formula	space group	system	method	net spin on the atom (in its Voronoi cell) [electrons]
diamond cubic Si	Fd-3m	Pt on Si's site, charge +1, spin 1/2, about C3v symmetry, nucleus: Si with 4 Si at 2.35 to 2.37 Å, 6.04 Å from the atom with the most spin, mean of 3 alike	DD-PBE0 on HSE06 geometries	0.038
4H-SiC	-	magnesium substituting for silicon paired with a hydrogen interstitial, 4H polytype, charge 0, spin 1/2, on the quasi-cubic site of Si, about C1 symmetry, nucleus: Si with 4 C at 1.85 to 1.89 Å, 1.85 Å from the atom with the most spin, the lower in isotropic coupling's size of 2 such	r2SCAN on HSE06 geometries	-0.001